InScLaN$_{3}$ (P2/m); HSE; ⟨d$_{NN}$⟩ (La site, 6-fold coordination): 2.476 Å
La2Se3 (C2/c); r²SCAN; ⟨d$_{NN}$⟩ (La site, 6-fold coordination): 3.024 Å
lanthanum sulfide (C2/m); r²SCAN; ⟨d$_{NN}$⟩ (La site, 6-fold coordination): 2.917 Å
LaIn$_{2}$BiTe$_{6}$ (Cm); r2SCAN+D3(BJ); ⟨d$_{NN}$⟩ (La site, 6-fold coordination): 3.210 Å
La$_{2}$Ba$_{2}$O$_{5}$ (C2/m); GGA-PBEsol; ⟨d$_{NN}$⟩ (La site, 6-fold coordination): 2.433 Å
RhLaLi$_{2}$O$_{4}$ (P2/m); GGA-PBEsol; ⟨d$_{NN}$⟩ (La site, 6-fold coordination): 2.361 Å
lanthanum aluminate (P2$_{1}$/m); r²SCAN; ⟨d$_{NN}$⟩ (La site, 6-fold coordination): 2.472 Å
LaInSe3 (P21/m); GGA-PBEsol; ⟨d$_{NN}$⟩ (La site, 6-fold coordination): 2.994 Å